La,Ga-codoped polar orthorhombic (Pca2_1) Hf₀.₅Zr₀.₅O₂ with La on 6.25% and Ga on 6.25% of the cation sites and compensating vacancies on 3.12% of the O sites, stress-free, one quasi-random Hf14Zr14La2Ga2O62 cell by r²SCAN+rVV10 -> effective coordination number around Ga 4.7, d_mean(Ga), bond length 1.956 Å, effective coordination number around O 3.2, d_mean(O), bond length 2.126 Å
the reaction C2H6* → 2 CH3* on Co/Si-terminated CoSi(100) by r²SCAN+rVV10//rev-vdW-DF2 (remark: not checked against measurements; the slab's lower magnetic state isn't used) -> reaction energy E_rxn, non-interacting separate adsorbates -0.20 eV
Mo(PF₂)₂(PF₃)* dissociation into Mo(PF₂)(PF₃)* and PF₂* on Mo(110) by optB88-vdW//rev-vdW-DF2 (remark: the same calculation in rev-vdW-DF2 missed its lab check; a ligand is bound by another atom than usual; further bonds break past the saddle) -> transition-state energy relative to the adsorbed reactant 0.62 eV
CoAl (Pm3̄m), free-standing wire, 0.85 nm across and running along [110],, 20 atoms per repeat, as Al10Co10 by RPBE on rescaled PBEsol geometries -> g(E_F), electronic density of states per atom at the Fermi level 0.855 states/(eV atom)
*CH₃CHNH → *CH₃CNH + *H over Rh(111) by r²SCAN+rVV10//rev-vdW-DF2 (remark: the same calculation in rev-vdW-DF2 missed its lab check; the slab's lower magnetic state isn't used) -> transition-state energy relative to the adsorbed reactant 0.32 eV, transition-state energy referenced to the vapor-phase reactant -1.56 eV
ZrO2 (Pca21), interstitial Cl by DD-RSH-CAM (remark: the guest may have taken a host atom's site; this charge state isn't settled) -> d_min(Cl–Zr), q = +2 2.41 Å
A-La₂O₃, missing lanthanum atom, net spin 1 μB at charge 0 and 0 μB at charge -1, in a metastable form at charge 0 by HSE06 hybrid DFT (remark: the same atoms are lower as another defect; the host also self-traps holes; from an extrapolated curve; such barriers missed their lab check, and real ones can be far lower) -> hole capture barrier E_b (classical, CCD, initial charge state q = -1) 0.04 eV, Marcus barrier height for hole trapping at the defect with charge -1 0.05 eV
isolated Mo atom on free-standing monolayer h-BN with a tetravacancy (one N and its 3 neighbours removed) whose 6 rim sites are occupied by O by r²SCAN+rVV10 (remark: not checked against measurements; the top is a crossing of two electronic states; assumes that the spin changes freely) -> activation energy for penetration of the sheet from the site where it lands 1.12 eV